ordered InP0.125As0.875 (Pm, No. 6) was studied in GGA-PBE, where its mean distance d_avg of the 4 nearest atoms from the In site equals 2.668 Å.
Within GGA-PBEsol, In3AlN4 (Cm) is found to have a mean distance d_avg of the 4 nearest atoms from the In site of 2.141 Å.
Within GGA-PBE, Y2InBN4 (Cm, No. 8) is found to have a mean distance d_avg of the 4 nearest atoms from the In site of 2.206 Å.
Within r²SCAN, ordered Zn0.5Cd0.5In2Se4 (C2, No. 5) is found to have a mean distance d_avg of the 4 nearest atoms from the In site of 2.609 Å.
Within GGA-PBEsol, In3AlP2As2 (Cm) is found to have a mean distance d_avg of the 4 nearest atoms from the In site of 2.576 Å.
InAl2AsSb2 (Cm, No. 8) was studied in GGA-PBEsol, where its mean distance d_avg of the 4 nearest atoms from the In site equals 2.755 Å.
Within GGA-PBE, InAlO3 (C2/m, No. 12) is found to have a mean distance d_avg of the 4 nearest atoms from the In site of 2.124 Å.
Within r²SCAN, In3P2As (Cm, No. 8) is found to have a mean distance d_avg of the 4 nearest atoms from the In site of 2.586 Å.
In6As5Sb (Cm, No. 8) was studied in GGA-PBEsol, where its mean distance d_avg of the 4 nearest atoms from the In site equals 2.670 Å.
Within GGA-PBEsol, In4PAs3 (Pm) is found to have a mean distance d_avg of the 4 nearest atoms from the In site of 2.615 Å.
Within GGA-PBE, In8As5Sb3 (Cm) is found to have a mean distance d_avg of the 4 nearest atoms from the In site of 2.747 Å.
Within GGA-PBEsol, In5AlP4As2 (Cm) is found to have a mean distance d_avg of the 4 nearest atoms from the In site of 2.569 Å.